* Ag4TeO4S (P2_13): r2SCANh calculated largest eigenvalue gap in the neighborhood of the Fermi level 1.824 eV, calculated electronic gap between occupied and empty levels 1.824 eV
* Sc2Hf3N4 (P-3m1), (10-11) face, film thickness 10.8 Å: r2SCAN workfunction 3.4 eV